{"compound": "MgPb2S2Se", "space_group": "Immm", "system": "-2.4% biaxial strain in the (001) plane", "method": "PBE", "lowest optical phonon frequency at Γ (imaginary shown as negative) [cm-1]": 57.05}